Simulation summary

TbFe2Si2 (I4/mmm)
functional: DFT (PBE)
ρ_calc: 7.23 g cm⁻³
formation energy ΔEcp relative to the most competing phases: -67 meV per atom
Fermi-level density of states: 0.87 per eV per atom

TaCo4P3 (Imm2)
functional: r2SCAN meta-GGA
shear elastic modulus: 65 GPa
E: 178 GPa